| formula | symmetry | case | functional | remark | HSE06 E_vac − E_VBM at the most stable surface [eV] | HSE06 electron affinity [eV] |
|---|---|---|---|---|---|---|
| orthorhombic Sn2BaO5 | Cmcm | (010) surface plane | HSE06, as a correction to r2SCAN | - | 4.46 | 1.38 |
| Rb4Dy3BiO8 | P63/mmc | (10-11) surface | HSE06, as a correction to r2SCAN | a learned potential puts a cut that couldn't be used 0.08 J/m² lower; 4f levels left out | 4.08 | 0.27 |